| formula | space group | system | method | remark | result | expt. |
|---|---|---|---|---|---|---|
| Pt5Cd | C2/m | in the Pt5Zn lattice | GGA-PBEsol | - | softest optical mode frequency at q = 0 (negative if unstable) 93.67 cm-1 | - |
| Ca2PN3 | Cmc2_1 | - | GGA-PBEsol | - | softest optical mode frequency at q = 0 (negative if unstable) 134.5 cm-1; mean clamped-ion dielectric constant 4.731; n_avg (long-wavelength limit, mean over directions) 2.175 | - |
| NbIrGa | P-62m | - | PET-OMat-S (machine-learned potential) | - | softest optical mode frequency at q = 0 (negative if unstable) 80.68 cm-1 | - |
| HfAg2Au | I4/mmm | - | HSE | - | softest optical mode frequency at q = 0 (negative if unstable) 96.56 cm-1 | - |
| NaYSeTe | R3m | - | vdW-DF-C09 | - | softest optical mode frequency at q = 0 (negative if unstable) 109.1 cm-1 | - |
| Ba2IrO4 | I4/mmm | shear strain of +3.6% between the [100] and [001] directions | PET-OMat-S (machine-learned potential) | - | softest optical mode frequency at q = 0 (negative if unstable) 88.44 cm-1 | - |
| PbCl4 | I-42m | at 4.5 GPa | r2SCAN+D3(BJ) | - | softest optical mode frequency at q = 0 (negative if unstable) 63.89 cm-1 | - |
| K5H4Cl | Immm | in the Rb5H4Cl lattice | SevenNet-0 (machine-learned potential) | - | softest optical mode frequency at q = 0 (negative if unstable) -25.61 cm-1 | - |
| MgPt3Ag2 | P-3m1 | - | GGA-PBEsol | - | softest optical mode frequency at q = 0 (negative if unstable) 65.53 cm-1 | - |
| Cs2AuGaH6 | Cm | - | HSE | doubtful: it relaxed to a cell whose proportions differ from the given one's by over 8% | softest optical mode frequency at q = 0 (negative if unstable) 31.46 cm-1 | - |
| Ag2ZnSiO4 | Pc | - | HSE | - | softest optical mode frequency at q = 0 (negative if unstable) 45.82 cm-1 | - |
| Sn2TiS3Se3 | P3m1 | at 2 GPa | rVV10 | - | softest optical mode frequency at q = 0 (negative if unstable) 25.04 cm-1 | - |
| ordered AlP0.625Sb0.375 | Pm | (010)-plane biaxial strain: +2.25%, cell clamped out of plane | r²SCAN | - | softest optical mode frequency at q = 0 (negative if unstable) 53.09 cm-1 | - |
| Rh4Sn3Pb5 | P-43m | - | r²SCAN | - | softest optical mode frequency at q = 0 (negative if unstable) 46.18 cm-1 | - |
| skippenite (Bi2Se2Te) | - | P = 1.5 GPa | rev-vdW-DF2 | - | softest optical mode frequency at q = 0 (negative if unstable) 44.68 cm-1; isotropic average of the lattice thermal conductivity tensor at room temperature 2.353 W/(m·K); lattice contribution to the thermal conductivity normal to the c axis at room temperature 2.647 W/(m·K); lattice thermal conductivity κL along c at room temperature 1.765 W/(m·K); directionally averaged lattice thermal conductivity at room temperature without isotope scattering 2.371 W/(m·K) | Bi2Se2Te (R-3m): thermal conductivity = 1.45 W/(m K) (total, n-type), thermal conductivity = 1.45 W/(m K) (n-type, conductivity 8.3e4 S/m) |
| Ni2AuIn | P4/mmm | - | optB88-vdW | - | softest optical mode frequency at q = 0 (negative if unstable) 88.67 cm-1 | - |
| Mg3BN3 | P63/m | at 3 GPa | r²SCAN | - | softest optical mode frequency at q = 0 (negative if unstable) 248.6 cm-1; isotropic average of the lattice thermal conductivity tensor at room temperature 17.83 W/(m·K); lattice contribution to the thermal conductivity normal to the c axis at room temperature 17.65 W/(m·K); lattice thermal conductivity κL along c at room temperature 18.18 W/(m·K); directionally averaged lattice thermal conductivity at room temperature without isotope scattering 18.46 W/(m·K) | - |
| In3GaAlN5 | R3m | (10-10) biaxial strain, ε = +1.5% | PET-OMat-S (machine-learned potential) | - | softest optical mode frequency at q = 0 (negative if unstable) 60.32 cm-1 | - |
| orthorhombic lanthanum gallate | - | shear strain of +3% between the [001] and [010] directions | GGA-PBEsol | - | softest optical mode frequency at q = 0 (negative if unstable) 74.15 cm-1 | - |
| D022 TaPd3 | I4/mmm | +3.6% uniaxial strain along [100] | PET-MAD-S 1.6 (machine-learned potential) | - | softest optical mode frequency at q = 0 (negative if unstable) 108.5 cm-1 | - |
| Ca3Mg | Pm-3m | - | GGA-PBEsol | - | softest optical mode frequency at q = 0 (negative if unstable) 122.0 cm-1 | - |
| Cd3ZnSe3Te | Pm | - | HSE | - | softest optical mode frequency at q = 0 (negative if unstable) 37.15 cm-1 | - |
| TaRh2 | Cmmm | +0.8% biaxial strain in the (001) plane | r²SCAN | - | softest optical mode frequency at q = 0 (negative if unstable) 86.07 cm-1 | - |
| Al4GeO8 | C2/m | +2% uniaxial deformation along [100], cell otherwise fixed | GGA-PBEsol | - | softest optical mode frequency at q = 0 (negative if unstable) 164.8 cm-1; mean clamped-ion dielectric constant 3.268; n_avg (long-wavelength limit, mean over directions) 1.808 | - |